First-principles data

r²SCAN predicts that TiTaAl₆ (P4/mmm) has an ε2 at 3 eV excluding the intraband (Drude) term of 27 and an ε2 at 5 eV excluding the intraband (Drude) term of 16.
r²SCAN predicts that BaCa2Pd2 (C2/m) has an average Bader volume of Ba of 33.2 Å3, an average Bader volume of Ca of 23.3 Å3 and an average Bader volume of Pd of 37.6 Å3.
r²SCAN+rVV10 predicts that C12H10Cl2N2Zn (P-1) has an electron DOS effective mass of 3.9 m_0, an effective density of states at the conduction band edge at 300 K of 2e+20 cm^-3, a CB1–CB2 separation of 0.11 eV, an effective mass (holes) of 2.9 m_0, a density-of-states mass md* for holes of 4.8 m_0 and a VB effective density of states at 300 K of 2.6e+20 cm^-3.
r²SCAN+rVV10 predicts that Ra₂NiSb₂ (C2/m) has a colour parameter L* of 66, a CIELAB a* (+ red, − green) of 3, a CIELAB yellow-blue coordinate b* of 5 and a CIELAB chroma of 6.
r²SCAN+U predicts that NiAmAtO₆ (P312) has a resistivity–mean free path product along the worst axis of 860 ×10⁻¹⁶ Ω m² and a current spin polarization of 98 %.
r²SCAN with spin–orbit coupling gives Fe3Ga (I4/mmm) a magnetocrystalline anisotropy constant of 1.75 MJ/m³, a magnetic anisotropy energy (MAE) of 0.18 meV per magnetic atom, an anisotropy field Ba of 2.4 T, a magnetic hardness parameter √(K/(μ₀M_s²)) of 0.82, a theoretical limit of the magnetic energy product (BH)_max of 652 kJ/m³ and a spin magnetization of 1.81 T.
r²SCAN+rVV10 gives Ga₂GeSe₆ (C2/c) a Vzz at the Ga nucleus of -6.93 ×10²¹ V/m², a ηQ(Ga) of 0.76, a magnitude of CQ(Ga) of 28.6 MHz, a frequency of the uppermost Ga NQR line of 15.6 MHz, a Vzz at the Ge nucleus of -6.54 ×10²¹ V/m² and a ηQ(Ge) of 0.47.
r²SCAN gives TiCuGa (P6̄m2) an ε2 at 3 eV excluding the intraband (Drude) term of 10 and an ε2 at 5 eV excluding the intraband (Drude) term of 20.
r²SCAN predicts that PdPt (Pmmn) has a spectral reflectance R(λ) at 450 nm of 67 %, a spectral reflectance R(λ) at 550 nm of 73 %, a spectral reflectance R(λ) at 633 nm of 76 % and a spectral reflectance R(λ) at 650 nm of 76 %.
r²SCAN+rVV10 gives KAcS₂ (R3̄m) a basal-plane hole effective mass of 2.6 m_0 and an effective hole mass along the crystallographic c axis of 5.5 m_0.
r²SCAN gives La2W2O7(TeO3)2 (P-1) a mean Bader effective charge QB of La of 2.30 e, a mean Bader effective charge QB of W of 3.06 e, a mean Bader effective charge QB of Te of 2.39 e and a mean Bader effective charge QB of O of -1.19 e.
r²SCAN predicts that Ti₄AlC₂Se (P6̄m2) has a mean Bader effective charge QB of Ti of 1.53 e, a mean Bader effective charge QB of Al of -0.81 e, a mean Bader effective charge QB of C of -2.07 e and a mean Bader effective charge QB of Se of -1.15 e.